First-principles data

the reaction HCOOH* → HCO* + OH* on Ir(111) precovered with 1.2 (EtCp) per nm², 1.61 nm² cell by rev-vdW-DF2 (remark: this method missed its lab check on clean surfaces' barriers; any barrier to entering the layer is left out) → saddle-point energy with respect to the gaseous reactant -0.37 eV
CH3OH(ads) → CH2OH(ads) + H(ads) on Mo(110) at a Cl precoverage of 5.3 nm⁻², supercell area of 1.12 nm² by RPBE//rev-vdW-DF2 (remark: the barrier may be too high, as the path starts above the reactants' lowest state; any barrier to entering the layer is left out) → saddle-point energy with respect to the gaseous reactant 1.17 eV
the reaction Cu(hfac)2* → Cu(CF3C(O)CC(CF3)O)(hfac)* + H* on Al/Cu-terminated θ-CuAl2(101), hfac: hexafluoroacetylacetonate by r2SCAN+rVV10//rev-vdW-DF2 (remark: the same calculation in rev-vdW-DF2 missed its lab check; the surface itself rearranges; the barrier may be far too high, as the path may not begin at the reactant's lowest pose; it probably has a faster way to split) → saddle-point energy with respect to the gaseous reactant -2.36 eV
elementary step TaBr5* → TaBr4* + Br* on the Br-precovered (7.2 per nm²) Al-terminated Al3Ta(110) surface, supercell area of 1.4 nm² by RPBE//rev-vdW-DF2 (remark: the layer has a lower arrangement that the search missed; the surface itself rearranges; the layer rearranges into a higher form than its reference, and a lower one may exist; may include a further rebuilding of the surface; only an estimate, as no saddle converged) → saddle-point energy with respect to the gaseous reactant 1.68 eV
the reaction SiCl3OC(CH3)(CHC(CH3)(O))* → acac* + SiCl3* on Sc/Si-terminated ScSi(010) (axes c < a < b), acac: acetylacetonate by rev-vdW-DF2 (remark: this method missed its lab check; the path may rise further; it probably has a faster way to split; only an estimate, as no saddle converged) → saddle-point energy with respect to the gaseous reactant -3.30 eV
the reaction NiCp(NO)* → Ni(NO)* + (Cp)* on Ni-terminated δ-Ni2Si(100) (axes b < a < c) precovered with 7.6 H per nm², 1.05 nm² cell by RPBE//rev-vdW-DF2 (remark: the barrier may be too high, as the path starts above the reactants' lowest state; the layer rearranges into a higher form than its reference, and a lower one may exist) → saddle-point energy with respect to the gaseous reactant 1.07 eV
the reaction Si3H8* → SiH3SiH2* + SiH3* on Si-terminated C54-TiSi2(111) precovered with 3.7 N(CH3)2 per nm², 1.36 nm² cell by rev-vdW-DF2 (remark: this method missed its lab check on clean surfaces' barriers; the layer rearranges into a higher form than its reference, and a lower one may exist; a lower path, on which other bonds change too, may exist; any barrier to entering the layer is left out) → saddle-point energy with respect to the gaseous reactant 0.87 eV
the reaction SiH2I2* → SiH2I* + I* on Si/Ti-terminated Ti5Si3(0001) by r2SCAN+rVV10//rev-vdW-DF2 (remark: the same calculation in rev-vdW-DF2 missed its lab check; run without spin, with rev-vdW-DF2's change with spin added; the program warned about an electronic state; it probably has a faster way to split) → saddle-point energy with respect to the gaseous reactant -2.89 eV
SiH3N(CH3)2* dissociation to SiH2N(CH3)2* + H* on the (111) face of Si-terminated CoSi2 carrying 3.4 acetylacetonate per nm², 1.49 nm² cell, acac: acetylacetonate by r2SCAN+rVV10//rev-vdW-DF2 (remark: the same calculation in rev-vdW-DF2 missed its lab check on clean surfaces' barriers; the layer has a lower arrangement that the search missed; the surface itself rearranges; counts from the reactant's rearranged layer; the top may be too high, as its layer is in a higher form than the reactant's) → saddle-point energy with respect to the gaseous reactant 1.18 eV
Al(CH3)2Cl* → Al(CH3)2* + Cl* on Al/Sc-terminated Al3Sc(111) with 3.0 (Cp) per nm² already adsorbed, supercell area of 2.03 nm² by rev-vdW-DF2 (remark: this method missed its lab check on clean surfaces' barriers; the saddle has no imaginary mode on a rigid slab; the surface itself rearranges; may include a further rebuilding of the surface) → saddle-point energy with respect to the gaseous reactant -0.56 eV
reaction Rh(EtCp)(chd)* → Rh(cyclo[C(CHCH3)CHCHCHCH])(chd)* + H* on Rh(111) precovered with 7.6 O per nm², 1.57 nm² cell, chd: 1,3-cyclohexadiene by RPBE//rev-vdW-DF2 (remark: the layer has a lower arrangement that the search missed; the barrier may be too high, as the path starts above the reactants' lowest state; counts from the reactant's rearranged layer; the top may be too high, as its layer is in a higher form than the reactant's; the search may have missed a lower arrangement of the layer; any barrier to entering the layer is left out) → saddle-point energy with respect to the gaseous reactant 2.07 eV
elementary step SiHCl3* → SiHCl2* + Cl* on the Cl-precovered (8.7 per nm²) Si-terminated NiSi2(111) surface, supercell area of 1.15 nm² by RPBE//rev-vdW-DF2 (remark: the barrier may be too high, as the path starts above the reactants' lowest state; the surface itself rearranges; the layer rearranges into a higher form than its reference, and a lower one may exist) → saddle-point energy with respect to the gaseous reactant 4.55 eV
the reaction Ru(acac)3* → Ru(acac)2* + acac* on Al-terminated RuAl(100) precovered with 11.2 H per nm², 1.61 nm² cell, acac: acetylacetonate by rev-vdW-DF2 (remark: this method missed its lab check on clean surfaces' barriers; any barrier to entering the layer is left out) → saddle-point energy with respect to the gaseous reactant -4.37 eV
dissociation of adsorbed CH3OH into CH3O* and H* on Ru(0001) bearing 1.3 2,3-dimethyl-1,3-butadiene per nm², 1.59 nm² cell, dmbd: 2,3-dimethylbutadiene by RPBE//rev-vdW-DF2 (remark: any barrier to entering the layer is left out) → saddle-point energy with respect to the gaseous reactant 0.79 eV
surface reaction SiCl4* → SiCl3* + Cl* on silicon-terminated tetragonal MoSi2(112) precovered with 8.1 CO/nm², supercell area of 1.24 nm² by r2SCAN+rVV10//rev-vdW-DF2 (remark: the same calculation in rev-vdW-DF2 missed its lab check on clean surfaces' barriers; the layer has a lower arrangement that the search missed; the surface itself rearranges; counts from the reactant's rearranged layer; the top may be too high, as its layer is in a higher form than the reactant's; may include a further rebuilding of the surface) → saddle-point energy with respect to the gaseous reactant 0.84 eV, TS energy shift, covered minus clean surface, gas-referenced 0.32 eV
reaction RhCl(CO)2* → Rh(CO)2* + Cl* on Si-terminated MnP-type RhSi(011) (axes b < a < c) precovered with 7.6 CH3 per nm², supercell area of 1.58 nm² by optB88-vdW//rev-vdW-DF2 (remark: the same calculation in rev-vdW-DF2 missed its lab check on clean surfaces' barriers; the barrier may be too high, as the path starts above the reactants' lowest state; the layer rearranges into a higher form than its reference, and a lower one may exist; the search may have missed a lower arrangement of the layer) → saddle-point energy with respect to the gaseous reactant -1.29 eV, TS energy shift, covered minus clean surface, gas-referenced 2.07 eV
HCl* dissociation to Cl* + H* on Cl-precovered (5.2 nm⁻²) Si-terminated TaSi2(10-12), supercell area of 1.53 nm² by r2SCAN+rVV10//rev-vdW-DF2 (remark: the same calculation in rev-vdW-DF2 missed its lab check on clean surfaces' barriers; any barrier to entering the layer is left out) → saddle-point energy with respect to the gaseous reactant -0.01 eV
dissociation Si2H6* → SiH3SiH2* + H* on the mixed Ru/Si-terminated RuSi(110) surface (CsCl structure) precovered with 6.2 CO per nm², supercell area of 0.97 nm² by RPBE//rev-vdW-DF2 (remark: the saddle has no imaginary mode on a rigid slab; any barrier to entering the layer is left out; the top lies below the separated reactants or products) → saddle-point energy with respect to the gaseous reactant 0.58 eV
reaction SiH3N(CH3)2* → N(CH3)2* + SiH3* on Si-terminated PtSi(011) (axes b < a < c) precovered with 3.8 PF3 per nm², supercell area of 1.58 nm² by rev-vdW-DF2 (remark: this method missed its lab check on clean surfaces' barriers; the barrier may be far too high, as the path may not begin at the reactant's lowest pose; counts from the reactant's rearranged layer; the top may be too high, as its layer is in a higher form than the reactant's; any barrier to entering the layer is left out) → saddle-point energy with respect to the gaseous reactant -0.23 eV
decomposition of RhF6* to RhF5* + F* over Al/Rh-terminated RhAl(110) in the presence of coadsorbed C2H5 (4.0 nm⁻²), supercell area of 1.01 nm² by r2SCAN+rVV10//rev-vdW-DF2 (remark: the same calculation in rev-vdW-DF2 missed its lab check on clean surfaces' barriers; the layer rearranges into a higher form than its reference, and a lower one may exist; any barrier to entering the layer is left out; the top lies below the separated reactants or products) → saddle-point energy with respect to the gaseous reactant -7.56 eV
reaction SiH3N(CH3)2* → N(CH3)2* + SiH3* on the Co/Si termination of CoSi(100) precovered by Cl at 8.5 per nm², supercell area of 1.17 nm² by RPBE//rev-vdW-DF2 (remark: the surface itself rearranges; the layer rearranges into a higher form than its reference, and a lower one may exist; a lower path, on which other bonds change too, may exist; only an estimate, as no saddle converged) → saddle-point energy with respect to the gaseous reactant 5.65 eV
reaction Ni(dmap)2* → Ni(CH3N(CH3)CHCH(CH3)O)(dmap)* + H* on Ni/Si-terminated NiSi(111) precovered with 2.6 N(CH3)2 per nm², 1.54 nm² cell, dmap: 1-dimethylamino-2-propoxide by RPBE//rev-vdW-DF2 (remark: the layer rearranges into a higher form than its reference, and a lower one may exist; any barrier to entering the layer is left out) → saddle-point energy with respect to the gaseous reactant 2.93 eV
surface reaction WCl6(a) → WCl5(a) + Cl(a) on the Si termination of tetragonal WSi2(112) in the presence of 6.4 preadsorbed Cl atoms per nm², supercell area of 1.24 nm² by rev-vdW-DF2 (remark: this method missed its lab check on clean surfaces' barriers; the layer has a lower arrangement that the search missed; the barrier may be too high, as the path starts above the reactants' lowest state; the surface itself rearranges; the layer rearranges into a higher form than its reference, and a lower one may exist; may include a further rebuilding of the surface; any barrier to entering the layer is left out) → saddle-point energy with respect to the gaseous reactant -0.32 eV
step Al(CH3)2Cl* → Al(CH3)2* + Cl* on EtCp-precovered NiAl(110) (Al/Ni termination, 3.0 EtCp nm⁻²), supercell area of 1.64 nm² by optB88-vdW//rev-vdW-DF2 (remark: the same calculation in rev-vdW-DF2 missed its lab check on clean surfaces' barriers; getting through the layer probably has a higher barrier) → saddle-point energy with respect to the gaseous reactant 0.17 eV